DFT results

gallium zinc oxide (amorphous, 2 Ga per 1 Zn), O atom (bonded to 2 Ga and 1 Zn; 2.71 Å from the defect) at an O vacancy (charge 0; the missing O was bonded to 3 Ga; nearest metals Ga at 1.3 Å, Ga at 1.8 Å, Ga at 2.9 Å, Zn at 3.4 Å and Ga at 3.5 Å) | LAK on r2SCAN geometries (remark: such values missed their lab check; a learned potential made the glass; includes a lasting rearrangement of the glass; the sign means little, as η is near 1) | NQCC C_Q for ¹⁷O: 3.88 MHz
indium gallium oxide (amorphous, 2 In per 1 Ga), O atom (bonded to 3 In and 1 Ga; 3.35 Å from the defect) at interstitial H (charge -1; as a hydroxyl; nearest metals In at 2.1 Å, In at 2.4 Å, In at 2.4 Å, In at 2.7 Å and In at 2.8 Å) | HSE06 on r2SCAN geometries (remark: such values missed their lab check; a learned potential made the glass; the structure isn't a minimum in HSE06; it may ionize in a larger cell; metals trap two of the electrons, and in HSE06 such forms are almost never as stable as charge +1) | NQCC C_Q for ¹⁷O: -1.91 MHz
a-In–Ga–Zn–O with cation ratio In:Ga:Zn = 1:1:2, O atom (bonded to 4 Zn; 3.39 Å from the defect) at interstitial H (charge +1; as a hydroxyl; nearest metals Zn at 2.3 Å, Zn at 2.4 Å, Ga at 2.8 Å, Zn at 3.1 Å and Ga at 3.2 Å) | LAK on r2SCAN geometries (remark: such values missed their lab check; a learned potential made the glass) | NQCC C_Q for ¹⁷O: -2.76 MHz
indium gallium oxide (amorphous, 1 In per 1 Ga), O atom (bonded to 1 In and 2 Ga; 3.24 Å from the defect) at interstitial H (charge -1; as H on metal; nearest metals Ga at 1.5 Å, In at 2.3 Å, Ga at 3.2 Å, In at 3.3 Å and Ga at 3.3 Å) | HSE06 on r2SCAN geometries (remark: such values missed their lab check; a learned potential made the glass; usually not the lowest form at this charge) | NQCC C_Q for ¹⁷O: 5.92 MHz
gallium zinc oxide (amorphous, 1 Ga per 1 Zn), O atom (bonded to 2 Ga and 1 Zn; 3.12 Å from the defect) at an O vacancy (charge +2; the missing O was bonded to 2 Ga and 2 Zn; nearest metals Ga at 2.2 Å, Zn at 2.4 Å, Zn at 2.5 Å, Ga at 2.6 Å and Ga at 3.2 Å) | HSE06 on r2SCAN geometries (remark: such values missed their lab check; a learned potential made the glass; the sign means little, as η is near 1) | NQCC C_Q for ¹⁷O: 4.33 MHz
amorphous In-Ga-Zn oxide (In:Ga:Zn = 1:2:1), O atom (neighbours Ga at 1.82 Å (which has 4 O), Ga at 1.87 Å (4 O), In at 2.27 Å (6 O); 2.66 Å from the defect) at an O vacancy (charge +2; the missing O was bonded to 2 Ga and 1 Zn; nearest metals Ga at 2.5 Å, Zn at 2.7 Å, Ga at 2.7 Å, Ga at 2.9 Å and Ga at 3.1 Å) | LAK on r2SCAN geometries (remark: such values missed their lab check; a learned potential made the glass) | NQCC C_Q for ¹⁷O: 4.84 MHz | EFG tensor asymmetry: 0.50
a-In–Ga–Zn–O with cation ratio In:Ga:Zn = 2:3:1, O atom (bonded to 1 In, 1 Ga and 1 Zn at 1.84 to 2.04 Å), defect-free, quenched sample 7 | r2SCAN (remark: such values missed their lab check; a learned potential made the glass) | NQCC C_Q for ¹⁷O: 4.54 MHz | EFG tensor asymmetry: 0.69
gallium zinc oxide (amorphous, 1 Ga per 2 Zn), O atom (bonded to 1 Ga and 3 Zn; 3.49 Å from the defect) at interstitial H (charge +1; as a hydroxyl; nearest metals Zn at 2.4 Å, Zn at 2.5 Å, Zn at 2.6 Å, Zn at 3.2 Å and Zn at 3.2 Å) | LAK on r2SCAN geometries (remark: such values missed their lab check; a learned potential made the glass) | NQCC C_Q for ¹⁷O: 2.90 MHz
a-In–Ga–Zn–O with cation ratio In:Ga:Zn = 3:2:1, O atom (bonded to 1 In, 1 Ga and 2 Zn; 3.36 Å from the defect) at an O vacancy (charge +2; the missing O was bonded to 2 In and 1 Ga; nearest metals Ga at 2.3 Å, In at 2.5 Å, In at 2.6 Å, Zn at 2.9 Å and In at 3.1 Å) | r2SCAN (remark: such values missed their lab check; a learned potential made the glass) | NQCC C_Q for ¹⁷O: -3.04 MHz | EFG tensor asymmetry: 0.59
amorphous-phase Ga₂O₃, O atom (bonded to 3 Ga; 3.42 Å from the defect) at an O vacancy with one H 2.3 Å away (charge -1; as H on metal; the missing O was bonded to 3 Ga; the metals nearest to the vacant site are Ga at 1.0 Å, Ga at 1.7 Å, Ga at 3.0 Å, Ga at 3.5 Å and Ga at 3.6 Å) | r2SCAN (remark: such values missed their lab check; a learned potential made the glass; metals trap two of the electrons; includes a lasting rearrangement of the glass) | NQCC C_Q for ¹⁷O: 6.15 MHz | EFG tensor asymmetry: 0.59
indium gallium oxide (amorphous, 3 In per 1 Ga), O atom (of a hydroxyl; neighbours In at 2.15 Å (which has 3 O), In at 2.20 Å (6 O); H at 1.028 Å; 1.03 Å from the defect) at interstitial H (charge -1; as a hydroxyl; nearest metals In at 2.6 Å, In at 2.6 Å, In at 2.9 Å, In at 3.2 Å and In at 3.5 Å) | LAK on r2SCAN geometries (remark: such values missed their lab check; a learned potential made the glass; metals trap two of the electrons, and in HSE06 such forms are almost never as stable as charge +1) | NQCC C_Q for ¹⁷O: 6.12 MHz | EFG tensor asymmetry: 0.29
amorphous In-Ga-Zn oxide (In:Ga:Zn = 1:3:2), O atom (bonded to 3 Ga; 2.81 Å from the defect) at an O vacancy holding two H (charge 0; as two H on metals; the missing O was bonded to 1 Ga and 3 Zn; nearest metals Zn at 1.7 Å, Zn at 2.0 Å, Ga at 2.3 Å, Zn at 2.9 Å and Ga at 3.2 Å) | LAK on r2SCAN geometries (remark: such values missed their lab check; a learned potential made the glass; the sign means little, as η is near 1) | NQCC C_Q for ¹⁷O: -3.39 MHz
indium zinc oxide (amorphous, 5 In per 1 Zn), O atom (bonded to 4 In; 3.39 Å from the defect) at an O vacancy (charge +2; the missing O was bonded to 3 In and 1 Zn; nearest metals Zn at 2.1 Å, In at 2.4 Å, In at 2.5 Å, In at 2.6 Å and In at 3.1 Å) | HSE06 on r2SCAN geometries (remark: such values missed their lab check; a learned potential made the glass) | NQCC C_Q for ¹⁷O: 3.27 MHz
indium zinc oxide (amorphous, 2 In per 1 Zn), O atom (bonded to 4 In; 2.40 Å from the defect) at interstitial H (charge +1; as a hydroxyl; nearest metals Zn at 2.3 Å, In at 2.6 Å, In at 2.7 Å, In at 2.8 Å and In at 3.0 Å) | r2SCAN (remark: such values missed their lab check; a learned potential made the glass) | NQCC C_Q for ¹⁷O: 3.24 MHz | EFG tensor asymmetry: 0.58
indium gallium oxide (amorphous, 1 In per 2 Ga), O atom (bonded to 1 In and 2 Ga at 1.85 to 2.11 Å) (the higher in coupling of 2 such), defect-free, quenched sample 5 | HSE06 on r2SCAN geometries (remark: such values missed their lab check; a learned potential made the glass) | NQCC C_Q for ¹⁷O: 6.09 MHz
a-In–Ga–Zn–O with cation ratio In:Ga:Zn = 1:4:1, O atom (bonded to 2 Ga and 1 Zn; 3.07 Å from the defect) at interstitial H (charge -1; as a hydroxyl; nearest metals Zn at 2.3 Å, Ga at 2.3 Å, In at 2.5 Å, Ga at 2.8 Å and Ga at 3.0 Å) | r2SCAN (remark: such values missed their lab check; a learned potential made the glass; metals trap two of the electrons, and in HSE06 such forms are almost never as stable as charge +1) | NQCC C_Q for ¹⁷O: 6.27 MHz | EFG tensor asymmetry: 0.71
indium gallium oxide (amorphous, 1 In per 5 Ga), O atom (bonded to 2 In and 2 Ga at 1.91 to 2.23 Å), defect-free, quenched sample 3 | HSE06 on r2SCAN geometries (remark: such values missed their lab check; a learned potential made the glass) | NQCC C_Q for ¹⁷O: -3.14 MHz
amorphous In-Zn oxide (In:Zn = 1:2), O atom (bonded to 2 In and 2 Zn; 2.96 Å from the defect) at an O vacancy holding one H (charge -1; as H on metal; the missing O was bonded to 2 In and 2 Zn; nearest metals Zn at 1.9 Å, In at 2.1 Å, In at 2.3 Å, Zn at 2.7 Å and Zn at 3.2 Å) | r2SCAN (remark: such values missed their lab check; a learned potential made the glass; it may ionize in a larger cell; metals trap two of the electrons, and in HSE06 such forms are almost never as stable as charge +1) | NQCC C_Q for ¹⁷O: 1.70 MHz | EFG tensor asymmetry: 0.88
amorphous In-Ga-Zn oxide (In:Ga:Zn = 2:1:3), O atom (bonded to 1 In, 1 Ga and 2 Zn; 3.27 Å from the defect) at an O vacancy holding one H (charge +1; as H on metal; the missing O was bonded to 1 In, 1 Ga and 2 Zn; nearest metals Zn at 1.8 Å, Zn at 1.9 Å, In at 2.2 Å, Ga at 2.3 Å and Zn at 3.4 Å) | LAK on r2SCAN geometries (remark: such values missed their lab check; a learned potential made the glass) | NQCC C_Q for ¹⁷O: 2.14 MHz
amorphous InGaZnO4 of low density (5.53 g/cm³), O atom (bonded to 2 Ga and 1 Zn; 3.20 Å from the defect) at an O vacancy with one H 2.5 Å away (charge -1; as H on metal; the missing O was bonded to 4 In; the metals nearest to the vacant site are In at 1.9 Å, In at 2.0 Å, In at 2.5 Å, In at 2.7 Å and Ga at 3.6 Å) | r2SCAN (remark: such values missed their lab check; a learned potential made the glass; metals trap two of the electrons, and in HSE06 such forms are almost never as stable as charge +1; includes a lasting rearrangement of the glass) | NQCC C_Q for ¹⁷O: 4.79 MHz | EFG tensor asymmetry: 0.55
amorphous In-Ga-Zn oxide (In:Ga:Zn = 3:1:1), O atom (bonded to 4 In; 3.17 Å from the defect) at an O vacancy (charge +2; the missing O was bonded to 2 In and 1 Ga; nearest metals Ga at 2.1 Å, In at 2.2 Å, In at 2.3 Å, In at 3.2 Å and Zn at 3.3 Å) | HSE06 on r2SCAN geometries (remark: such values missed their lab check; a learned potential made the glass; includes a lasting rearrangement of the glass) | NQCC C_Q for ¹⁷O: 1.61 MHz
indium zinc oxide (amorphous, 1 In per 5 Zn), O atom (bonded to 1 In and 4 Zn; 3.61 Å from the defect) at an O vacancy (charge 0; the missing O was bonded to 2 In and 2 Zn; nearest metals In at 1.2 Å, Zn at 2.0 Å, In at 2.5 Å, Zn at 2.7 Å and Zn at 3.6 Å) | r2SCAN (remark: such values missed their lab check; a learned potential made the glass) | NQCC C_Q for ¹⁷O: 2.81 MHz | EFG tensor asymmetry: 0.89
gallium zinc oxide (amorphous, 1 Ga per 5 Zn), O atom (bonded to 4 Zn; 3.00 Å from the defect) at an O vacancy holding two H (charge 0; as two H on metals; the missing O was bonded to 4 Zn; nearest metals Zn at 1.6 Å, Zn at 2.1 Å, Zn at 2.1 Å, Zn at 2.7 Å and Zn at 3.5 Å) | HSE06 on r2SCAN geometries (remark: such values missed their lab check; a learned potential made the glass; includes a lasting rearrangement of the glass) | NQCC C_Q for ¹⁷O: -2.46 MHz
amorphous In2O3, O atom (bonded to 4 In; to 3 In without the defect; 3.06 Å from the defect) at interstitial H (charge -1; as a hydroxyl; nearest metals In at 2.6 Å, In at 2.7 Å, In at 2.7 Å, In at 2.9 Å and In at 2.9 Å) | r2SCAN (remark: such values missed their lab check; a learned potential made the glass; metals trap two of the electrons, and in HSE06 such forms are almost never as stable as charge +1; includes a lasting rearrangement of the glass) | NQCC C_Q for ¹⁷O: 1.39 MHz | EFG tensor asymmetry: 0.60